Computed values

[HSE06] Ba₅SrLa₂Cd₈ (#139), on the lattice of Ba5SrLa2In8: calculated band gap = 0.00 eV
[PET-OMat-S (machine-learned potential)] Zr₈In₄Cd₃Ga (#139): elastic constant C44 = 74.07 GPa, Poisson's ratio (Hill average) = 0.353, longitudinal speed of sound in a polycrystal = 4.083 km/s, transverse speed of sound in a polycrystal = 1.948 km/s, elastic Debye temperature = 234.3 K
[r2SCAN] SrCu₂GeSe₄ (#154), on the lattice of SrCu2GeS4: calculated smallest direct gap = 1.538 eV
[PBEsol] Ba₂Cu₂Cd₂Te₅ (#1): volume = 30.3 Å³/atom
[PBEsol] Pd₄Cu₃Ga (#47): density of states within about 0.4 eV of the Fermi level = 0.271 states/eV per atom, energy relative to the I4/mmm order = 14.07 meV/atom
[r2SCAN] Fe2CoB2 (P4/mbm) (remark: doubtful): formation energy = -0.24 eV/atom
[rVV10] A15 Nb₃Al, -0.5% uniaxial strain along [001]: density of states within about 0.2 eV of the Fermi level = 1.547 states/eV per atom
[PET-OMat-S (machine-learned potential)] Li₄Hf₂Se₅S (#6): bulk modulus = 36 GPa
[PBEsol] Ba₃ZrTi₂O₉ (#38), -1% biaxial strain in the (001) plane: volume = 13.1 Å³/atom
[r2SCAN] Mg₂CdGe₄O₇ (#160): formation energy = -1.39 eV/atom
[LDA] ZrS2O8 (C2/m) (remark: doubtful: it relaxed to a cell whose proportions differ from the given one's by over 8%): electron effective mass = 1.36 m_e
[HSE06] PuMg₂ (#227): volume = 26.2 Å³/atom
[PET-OMat-S (machine-learned potential)] MoFe₈ (#139): lowest optical phonon at the zone centre (negative if imaginary) = 109.4 cm⁻¹
[LDA] TaWMo2Si2Ge6 (Imm2): density of states within about 0.4 eV of the Fermi level = 0.307 states/eV per atom
[rVV10] Si8H19AlCl2N2 (P21) (remark: doubtful): electron effective mass = 2.43 m_e
[PBEsol] LaScAl2O6 (P-3m1): volume = 11.8 Å³/atom